LiTl4F5 (I4/m, No. 87) by r2SCAN+rVV10 => formation energy from the elements -2.15 eV atom⁻¹